Computed values

[r²SCAN+rVV10] clean InP(110), reaction PH2C(CH3)3(g) → PHC(CH3)3* + H* (dissociative adsorption; PHC(CH3)3 goes to the In atom and H to the P atom) at two top atoms that surface each other across a trough (bare In and bare P), 1.47 nm² cell (remark: charges from the smooth valence density): total Bader charge of the atoms that came from the gas (at the transition state) = -0.18 e, total Bader charge of the atoms that came from the gas (with the products adsorbed) = -0.68 e
[r²SCAN+rVV10] fluorinated anatase TiO2(101), with 5.2 terminal F and 5.2 bridging F per nm², etch step *TiF2 + HCl(g) → *TiF2-Cl + H (on 1 F) (HCl splitting its H-Cl bond), lateral cell size: 1.16 nm² (remark: charges from the smooth valence density): overall Bader (AIM) charge on the atoms of gas-phase origin at the TS geometry = 0.06 e
[r²SCAN+rVV10] β-Si3N4(0001) with 6.0 NH2 and 6.0 NH per nm², etch step (*N)2SiF2 + MeOH(g) → (*N)SiF2(OCH3) + *NH (MeOH breaking the Si-N back bond; once the site has reacted with 1 HF; the site also has a dative bond to *NH2), 1.50 nm² cell (remark: charges from the smooth valence density): overall Bader (AIM) charge on the atoms of gas-phase origin at the TS geometry = -0.09 e
[r²SCAN+rVV10] clean MgO(100) surface, etch step Br2(g) → Br (on 1 Mg) + Br (on 1 O) (Br2 breaking its Br-Br bond), lateral cell size: 1.41 nm² (remark: the product is barely a minimum; charges from the smooth valence density): sum of the Bader charges of the atoms from the gas phase (products adsorbed) = -0.68 e
[r²SCAN+rVV10] fluorinated monoclinic ZrO2(-111), with 18.0 F per nm², etch step *ZrF4 + HCl(g) → *ZrF4-Cl + H (on 1 O) (HCl splitting its H-Cl bond), at a site with one Zr that starts bonded to O at 1.97, O at 1.99, O at 2.24, F at 2.02, F at 2.07, F at 2.16 and F at 2.36 Å, 1.33 nm² cell (remark: the product is barely a minimum; the surface is metastable, as it has a lower form; charges from the smooth valence density): sum of the Bader charges of the atoms from the gas phase (products adsorbed) = 0.13 e
[r²SCAN+rVV10] amorphous SiO2 with 1.4 free OH per nm², etch step (*O)2SiF2 + HCl(g) → (*O)SiClF2 + *OH (HCl breaking the Si-O back bond; once the site has reacted with 1 HF), at the Si that starts bonded to F at 1.58, F at 1.58, O at 1.59 and O at 1.60 Å, whose 1.60 Å bond breaks, 1.45 nm² cell (remark: one patch of a glass that a learned potential made; one site of one small amorphous model; the surface is metastable, as it has a lower form; charges from the smooth valence density): overall Bader (AIM) charge on the atoms of gas-phase origin at the TS geometry = -0.03 e, sum of the Bader charges of the atoms from the gas phase (products adsorbed) = -0.08 e
[r²SCAN+rVV10] clean amorphous HfO2 surface, reaction HfCl4 → HfCl3* + Cl* (dissociative adsorption), computational cell spanning 1.19 nm^2 (remark: one patch of a glass that a learned potential made; charges from the smooth valence density): total Bader charge of the atoms that came from the gas (at the transition state) = -0.10 e, total Bader charge of the atoms that came from the gas (with the products adsorbed) = -0.12 e
[r²SCAN+rVV10] fluorinated (111)-oriented bixbyite Y2O3 surface with 3.1 × 10¹⁴ bridging F atoms/cm², etch step HBr(g) → Br (on 3 Y) + H (on 1 O) (HBr splitting its H-Br bond, starting over Y and O), lateral cell size: 1.94 nm² (remark: charges from the smooth valence density): sum of the Bader charges of the atoms from the gas phase (products adsorbed) = -0.14 e